Computed values

* SnPtSe4, 2D slab, at the lattice parameters of SnPtS4: rSCAN computed lowest direct bandgap 1.332 eV
* Zn3P2O8 (space group C2/c): HSE06@PBE computed lowest direct bandgap 5.303 eV